DFT results

According to SOGGA, Mo8W2Nb [No. 12] has a density of states within about 0.4 eV of the Fermi level of 0.555 states/eV per atom.